{"compound": "monoclinic GaAl₂BN₄", "space_group": "Pc, monoclinic", "method": "r²SCAN", "calculated smallest direct band-gap energy Eg,dir [eV]": 3.11}
{"compound": "orthorhombic LaYMo₂N₆", "space_group": "Pbcn, orthorhombic", "method": "r²SCAN", "calculated smallest direct band-gap energy Eg,dir [eV]": 2.44}
{"compound": "tetragonal Ti₂O₃(SO₄)", "space_group": "I4/mcm, tetragonal", "method": "r2SCAN+rVV10", "volume [Å³/atom]": 11.5}
{"compound": "trigonal Ni₂Pd₃", "space_group": "P3̄m1, trigonal", "method": "r²SCAN", "bulk modulus K [GPa]": 181}
{"compound": "rhombohedral HoOBr", "space_group": "R3̄m, rhombohedral", "method": "r2SCAN+rVV10", "bulk modulus K [GPa]": 44}
{"compound": "tetragonal Y₂Fe₃CoSi₄", "space_group": "P4̄m2, tetragonal", "method": "r²SCAN", "remark": "the magnetic order is undecided", "total magnetic moment per atom [μ_B/atom]": 0.46}
{"compound": "SrMg2Se4", "space_group": "Immm", "method": "r2SCAN+rVV10", "ΔHf [eV atom⁻¹]": -1.43}
{"compound": "orthorhombic AgScIr₂O₆", "space_group": "Pnma, orthorhombic", "method": "r²SCAN", "total magnetic moment per atom [μ_B/atom]": 0.00}